DFT results

At the RPBE//rev-vdW-DF2 level, CH3CH(CH3)CH2CH(CH3)CH3 adsorbed on Ru(10-11) (remark: the same calculation in rev-vdW-DF2 missed its lab check) shows an energy of adsorption (negative = exothermic) of 0.44 eV and a reaction energy of formation from gaseous CH4 and gaseous H2 of 5.26 eV.